Calculated properties

compound, system, functional, remark, result
amorphous Lu0.8Nb0.2O1.7 on Ge, -, dielectric-dependent PBE0, a learned potential made the glass; this method failed its lab check, computed insulator gap 5.447 eV
1L-Mo0.25W0.75S2/1L-SnS, -, r2SCAN+rVV10, -, binding energy 19.17 meV/Å²; spacing 3.338 Å; interface dipole 0.096 eV
"InGaAs2(001) (P-4m2) [zincblende (100)] on CuBr(100) (F-43m), lattice match 2", -, r2SCAN+rVV10 with dielectric-dependent hybrid r2SCAN band edges, not checked against measurements, valence offset (film less substrate) 0.49 eV; conduction offset (film less substrate) -1.60 eV
NiSi2/CdTe(001) Schottky contact, -, r2SCAN, -, interface energy 1.07 J/m²
P substituting for Ge or Si at the NiSi0.5Ge0.5(10-1)/Si0.5Ge0.5(111) interface, incorporated dose: 1.88x10^14 at/cm2, r2SCAN, an idealized interface; this method failed its lab check, "energy relative to the main interface site (in place of Ge, in the interior of NiSi0.5Ge0.5) 0.62 eV"
In0.75Al0.25As/InAs0.375P0.625 on InAs0.375P0.625(001), -, HSE06+SOC, -, electron barrier from the first layer into the second -0.046 eV; hole barrier from the first layer into the second 0.128 eV; computed first layer's gap 0.858 eV; computed second layer's gap 0.940 eV
Pm-3m HoRh(110) on Cmcm InVO4(001), -, r2SCAN+rVV10, this method failed a lab check: work of separation, work of separation 2.67 J/m²
1L-PtSeS/1L-Mo0.25W0.75Te2, -, r2SCAN+rVV10, -, binding energy 16.13 meV/Å²; spacing 3.58 Å; interface dipole 0.227 eV
ZnTe/InAs0.6875P0.3125 on GaSb(110), -, HSE06+SOC, -, hole barrier from the first layer into the second -0.036 eV; computed first layer's gap 1.953 eV; computed second layer's gap 0.421 eV
La2Sn5/In2AsP(001) Schottky contact, -, r2SCAN with HSE06 band edges, this method failed its lab check, electron barrier -0.51 eV; hole barrier 1.26 eV
Na2S(111) (Fm-3m)/Fe3Al2Si3(001) (P-1), -, r2SCAN+rVV10, -, work of separation 1.00 J/m²; shortest distance across 2.37 Å; interface dipole -3.13 eV
AlSb/In0.25Ga0.75As0.0625Sb0.9375 on AlSb(001), -, HSE06+SOC, -, electron barrier from the first layer into the second -0.746 eV; hole barrier from the first layer into the second -0.481 eV; computed first layer's gap 1.543 eV; computed second layer's gap 0.317 eV
CdSe(10-10) (P6_3mc) on La2O2Te(101) (I4/mmm), -, r2SCAN+rVV10 with HSE06 band edges, -, valence offset (film less substrate) -0.93 eV; conduction offset (film less substrate) -2.09 eV
B substituting for Si at the C54-TiSi2(111)/Si(001) interface, incorporated dose: 1.12x10^14 at/cm2, HSE06, another sort of site lies lower; a lone dopant may differ; an idealized interface; the same calculation in r2SCAN failed its lab check, "energy relative to the main interface site (in place of Si, in the interior of Si) 1.42 eV; energy relative to the main interface site (in place of Si, in the third atomic layer of Si) 0.59 eV; energy relative to the main interface site (in place of Si, in the first atomic layer of Si) 0.00 eV; energy relative to the main interface site (in place of Si, in the interior of C54-TiSi2) 1.99 eV"
Ir2P/4H-SiC(0001) Schottky contact, -, r2SCAN with HSE06 band edges, this method failed its lab check, electron barrier 1.92 eV; hole barrier 1.22 eV
TbN(100) (Fm-3m)/Ba2ZrO4(001) (I4/mmm), -, r2SCAN+rVV10, -, work of separation 0.71 J/m²; shortest distance across 2.41 Å; interface dipole 1.54 eV